PET-OMAD-S+D3(BJ) (machine-learned potential) predicts that BiSbSe2Te (R3m) has a formation energy from the elements of -0.2 eV/atom. r2SCAN meta-GGA predicts that the (010) face of Fe5Ir (Cmmm, #65) (t_film = 8.6 Å) has a specific surface energy of 2.6 J m-2. HSE06 hybrid DFT predicts that the (010) surface of Sc5ZrSb6 (C2/m) (12.3 Å film) has an electron work function of 3.9 eV. r2SCAN meta-GGA predicts that Co substituting for Nb in NbAu2 (P6/mmm) (1 in 9) has a density of states within about 0.4 eV of the Fermi energy of 0.437 states/eV per atom, a spin polarisation in the vicinity of the Fermi level of -8.89 % and a maximum spin magnetic moment on a single atom of 2.152 μ_B. MGGAC gives Ba4Pd4Li3AgZn4 (R3m, #160) a calculated energy gap of 0.0 eV. r2SCAN meta-GGA predicts that V9Mo2 (C2/m, #12) has an average nearest-neighbor distance around Mo (CN = 8) of 2.611 Å. HSEsol gives Y2RuNi (Fm-3m, #225) a density of states within about 0.2 eV of the Fermi energy of 0.442 states/eV per atom and an avg. Fermi velocity v_F of 5.109 10⁵ m/s. PBEsol+DMFT predicts that the point defect Au_Co in CoNi3Al4 (P4/mmm, #123) (1 of 8 replaced) has a largest paramagnetic-state d-shell local moment at long times of 0.426 μ_B and a maximum instantaneous local moment of a d shell of 1.366 μ_B. BEEF-vdW gives a neutral Mo-on-Te antisite (site 1 of 3) in Mo4SSe4Te3 (Cm) (24-atom cell) a M_tot per cell of 1.998 μ_B and a maximum spin magnetic moment on a single atom of 1.299 μ_B. DFT (PBEsol) gives the point defect Vac_Ni^× in FePt2Ni (P4/mmm, #123) (32-site supercell) a density of states within about 0.4 eV of the Fermi energy of 0.900 states/eV per atom, a spin polarisation in the vicinity of the Fermi level of -49.50 %, a M_tot per cell of 37.38 μ_B and a maximum spin magnetic moment on a single atom of 3.215 μ_B. r2SCAN meta-GGA gives LuScNi2Ga4 (Amm2, #38) a cell volume per atom of 16 Å3/atom. HSE06 hybrid DFT predicts that YScNb3C4 (Cm, #8) (remark: doubtful: it includes the strain energy of another functional's geometry) has a formation energy from the elements of -0.7 eV/atom.